{"compound": "CsSrH3", "space_group": "Pm-3m", "method": "PBEsol", "bulk modulus [GPa]": 21}
{"compound": "PdCa4S6", "space_group": "R-3c", "method": "SevenNet-l3i5+D3(BJ) (machine-learned potential)", "bulk modulus [GPa]": 58}
{"compound": "Ni3PtLa2", "space_group": "R-3m", "system": "on the lattice of Ca2PtNi3", "method": "r2SCAN", "bulk modulus [GPa]": 174}
{"compound": "Hg2SiS4", "space_group": "I-42m", "method": "r2SCAN", "bulk modulus [GPa]": 37}